We ran DFT-r2SCAN on CoPt3Al2 in P4mm (remark: doubtful: it includes the strain energy of another functional's geometry) and found that its formation energy from the elements is -0.68 eV atom⁻¹.
When EuSe2 in I4/mmm is calculated with DFT-r2SCAN, the formation energy from the elements is -1.60 eV atom⁻¹.
We ran DFT-r2SCAN on Hf3ZrC3N in Amm2 and found that its formation energy from the elements is -1.42 eV atom⁻¹.
When B20 CrGe in P213 is calculated with DFT-r2SCAN (remark: doubtful), the formation energy from the elements is 0.10 eV atom⁻¹.
When HgN2 in C2/m is calculated with DFT-r2SCAN, the formation energy from the elements is 0.06 eV atom⁻¹.
When Ga3B3N4P2 in P3m1 is calculated with PET-MAD-S 1.6 (machine-learned potential) (remark: doubtful: it includes the strain energy of another functional's geometry), the formation energy from the elements is -0.30 eV atom⁻¹.
When Ca2Au3Ga in R-3m is calculated with DFT (LDA), the formation energy from the elements is -0.69 eV atom⁻¹.
When PbZnTe2 in I-42d is calculated with DFT (LDA) (remark: doubtful: it includes the strain energy of another functional's geometry), the formation energy from the elements is -0.16 eV atom⁻¹.
We ran PET-OMat-S+D3(BJ) (machine-learned potential) on C22H12S4 in P-1 and found that its formation energy from the elements is 0.02 eV atom⁻¹.
When Fe2N in P-3m1 is calculated with DFT-PBEsol (remark: doubtful), the formation energy from the elements is -0.06 eV atom⁻¹. Experimentally, Fe2N (phase not stated) has a formation enthalpy of -3.762 kJ/mol (298 K).
We ran SOGGA on Hf3Sc2In3 in Immm (remark: doubtful: it includes the strain energy of another functional's geometry) and found that its formation energy from the elements is -0.25 eV atom⁻¹.
When Hf4Ir2Co in R-3m is calculated with DFT-r2SCAN, the formation energy from the elements is -0.78 eV atom⁻¹.
We ran DFT (LDA) on Hf3ScBi2 in P-4m2 (remark: doubtful: it includes the strain energy of another functional's geometry) and found that its formation energy from the elements is -0.18 eV atom⁻¹.
We ran DFT-r2SCAN on Ti4CrMoNi2 in P4/mmm (remark: doubtful: the cells may be in different spin or electronic states, so their differences needn't come from the stated change) and found that its formation energy from the elements is -0.20 eV atom⁻¹.
We ran DFT-r2SCAN on Ti3CrCN in Amm2 (remark: doubtful: it includes the strain energy of another functional's geometry) and found that its formation energy from the elements is -0.91 eV atom⁻¹.
When rock-salt ZnPo is calculated with DFT-HSE06, the formation energy from the elements is -0.11 eV atom⁻¹.